Simulation summary

TM run on Ti4MoCo3 intermetallic [P4/mmm, no. 123] finished: D(E) averaged from about 0.2 eV below to about 0.2 eV above E_F = 0.955 states/eV per atom
r2SCAN meta-GGA run on Nb3W6Ta2Mo [Immm], at 3 GPa finished: atomic volume = 16.4 Å3/atom
HSE06 hybrid DFT run on TlAgMnSnI6 [R3, no. 146] finished: absorption edge at α = 10 μm⁻¹ = 3.392 eV, reflectivity at 589 nm = 18.16 %, real refractive index (589 nm) = 2.485, k (589 nm) = 0.000, real refractive index (193 nm) = 1.917, k (193 nm) = 1.610
rev-vdW-DF2 run on CuCoCl3 [Cmc21] finished: E_form = -0.58 eV per atom
r2SCAN meta-GGA run on zinc aluminum oxide Zn2AlO4 [I4/mmm, no. 139] finished: atomic volume = 9.9 Å3/atom
HSE06 hybrid DFT run on LiAgPb2S3 [Cm], on the lattice of NaLiPb2S3 finished: calculated smallest valence-to-conduction band gap at the same k-point = 2.085 eV, reciprocal of the direction-averaged inverse hole effective mass = 0.881 m0
r2SCAN meta-GGA run on manganese vanadium oxide Mn2V2O7 [C2/c, no. 15] (remark: doubtful) finished: conduction-band effective mass = 2.18 m0
r2SCAN meta-GGA run on Mg2SnSiN4 [I-4, no. 82], -3% biaxial strain in the (001) plane (remark: without LO-TO splitting) finished: highest-frequency Γ mode without LO–TO splitting = 804 cm⁻¹
GGA-PBEsol run on Pd6CoIn2 intermetallic [C2/m, no. 12] finished: E_form = -0.25 eV per atom
GGA-PBEsol run on Gd3NbO7 [C2221], at 10 GPa finished: atomic volume = 12.7 Å3/atom
PET-OMat-S (machine-learned potential) run on RuNi3SiGe [P-6m2, no. 187] finished: atomic volume = 12.2 Å3/atom
EAM (force field) run on Pt3Cu3Al2 intermetallic [Pmmm, no. 47] (remark: doubtful: it relaxed to a cell whose proportions differ from the given one's by over 8%) finished: atomic volume = 13.6 Å3/atom
HSE06 hybrid DFT run on BaCuZn2 [Cmcm] (remark: doubtful: it includes the strain energy of another functional's geometry) finished: E_form = -0.17 eV per atom
HSE06 hybrid DFT run on Pb4SnSe2Te3 [Imm2, no. 44], +4.5% biaxial strain in the (010) plane, other dimensions held finished: mean distance to the closest neighbouring atom = 3.066 Å, minimum first-shell distance around Sn = 3.083 Å, distance from Sn to its farthest first-shell neighbor = 3.388 Å
AM05 run on Na2SiMoN4 [I-4, no. 82], +4.5% biaxial strain in the (001) plane, other dimensions held finished: reciprocal of the direction-averaged inverse hole effective mass = 1.710 m0
PBEsol+D3(BJ)-ATM run on PuAl intermetallic [P4/mmm, no. 123] finished: atomic volume = 17.8 Å3/atom
HSE06 hybrid DFT run on Mn2GeSn [P4/mmm, no. 123] (remark: not the ground state) finished: D(E) averaged from about 0.2 eV below to about 0.2 eV above E_F = 0.484 states/eV per atom, spin polarization around the Fermi energy = -19.94 %, highest spin moment of any atom = 3.458 μ_B
TPSS run on hafnium titanium bismuth antimonide Hf2Ti2BiSb [I4mm, no. 107] (remark: doubtful: it includes the strain energy of another functional's geometry) finished: E_form = -0.35 eV per atom
GGA-PBEsol run on Cs2VI5Br [I4mm] (remark: doubtful: it relaxed to a cell whose proportions differ from the given one's by over 8%) finished: E_form = -1.18 eV per atom
DFT-LDA run on Pb4Bi4Se5Te5 [Pm, no. 6], +1.6% biaxial strain in the (001) plane finished: calculated band gap = 0.41 eV
non-SCC DFTB+LJ (tight binding) run on C16H11N3 [P-1, no. 2] finished: calculated band gap = 2.48 eV
GGA-PBEsol run on Nb2RuCu3 intermetallic [P6_3/mmc, no. 194] finished: D(E) averaged from about 0.4 eV below to about 0.4 eV above E_F = 0.934 states/eV per atom, G_H = 65.12 GPa, Hill-averaged Young's modulus = 176.9 GPa, elastic stiffness c11 = 301.9 GPa, elastic stiffness c12 = 209.3 GPa, elastic stiffness c13 = 131.7 GPa
r²SCAN+rVV10 run on WOCl4 [I4, no. 79] finished: elastic stiffness c44 = 11.79 GPa, ν_H = 0.220
G0W0+BSE run on CdSiO3 [R-3] finished: refractive index n at 589 nm with electron-hole interaction = 1.970; vs experiment: CdSiO3 (orthorhombic): refractive index 1.739 (at 589 nm)
PET-OMAD-S+D3(BJ) (machine-learned potential) run on C8H12N4 [P-1, no. 2], at 2 GPa (remark: without LO-TO splitting) finished: highest-frequency Γ mode without LO–TO splitting = 3097 cm⁻¹
GGA-PBEsol run on P3Cl14Br [I4/m, no. 87], -1% uniaxial strain along [110] (remark: doubtful) finished: reciprocal of the direction-averaged inverse hole effective mass = 2.645 m0
mBEEF run on Rh4AuMg3 [I41/amd], at 5 GPa finished: D(E) averaged from about 0.4 eV below to about 0.4 eV above E_F = 0.760 states/eV per atom
r2SCAN meta-GGA run on titanium ruthenium nickel arsenide Ti2RuNiAs2 [I-42d, no. 122] finished: calculated band gap = 0.51 eV
GGA-PBEsol run on KRb2Ag3O6 [C2/m] finished: atomic volume = 16.6 Å3/atom
GGA-PBEsol run on BaCaZn2Sn2 intermetallic [Imm2, no. 44], at 1 GPa finished: atomic volume = 26.8 Å3/atom
r2SCAN meta-GGA run on Mg3WO6 [R3] finished: conduction-band effective mass = 2.31 m0
r²SCAN+D3(BJ) run on Zr3VS3Se5 [P3m1] (remark: doubtful: it includes the strain energy of another functional's geometry) finished: E_form = -1.29 eV per atom